| compound | symmetry | case | method | remark | ΔHf [eV per atom] |
|---|---|---|---|---|---|
| FeNiB2 | Pmn21 | - | BLYP | - | -0.20 |
| PbSnBr4 | C2/m | atomically thin sheet, 1-layer | WC | doubtful: it includes the strain energy of another functional's geometry | -1.00 |
| Mo5As4 | I4/m | - | DFT (PBE) | - | -0.27 |
| Ta3Nb3CN5 | Pm | - | r2SCAN meta-GGA | - | -1.23 |
| Sn3PtSe7S | Cm | - | r2SCAN meta-GGA | doubtful: it includes the strain energy of another functional's geometry | -0.45 |
| Al2H3P3O9 | P63/m | - | SevenNet-0 (machine-learned potential) | - | -2.09 |
| Mn2P2As3Cl3 | P31m | - | vdW-DF-cx | doubtful: it includes the strain energy of another functional's geometry | -0.34 |
| CuPt-ordered In2PAs | R3m | - | DFT-LDA | doubtful: it includes the strain energy of another functional's geometry | -0.21 |